Computed values

cubic diamond (C), $\mathrm{Be_{C}}$–$\mathrm{H_{i}}$ center, charge 0, spin 1/2, about Cs symmetry, nucleus: C with 1 H at 1.10 Å, 3 C at 1.52 to 1.54 Å and 1 Be at 1.87 Å, 2.75 Å from the atom with the most spin | PBEsol on HSE06 geometries (remark: probably depends on the cell's size) | ¹³C isotropic hyperfine parameter a$_{iso}$: 2.49 MHz | ¹³C anisotropic hyperfine parameter b (A∥ = a + 2b): 4.18 MHz | ∫(ρ↑ − ρ↓) dV over the atom's Voronoi cell: 0.026 electrons
4H-SiC [P63mc], Be on Si's site next to interstitial H, 4H polytype, charge 0, spin 1/2, on the quasi-cubic site of Si, about C1 symmetry, nucleus: C with 4 Si at 1.89 to 1.92 Å, 3.03 Å from the atom with the most spin | r²SCAN on HSE06 geometries (remark: in a test radical the isotropic part was over 25% off the all-electron value) | ¹³C isotropic hyperfine parameter a$_{iso}$: 10.9 MHz | ¹³C anisotropic hyperfine parameter b (A∥ = a + 2b): 7.21 MHz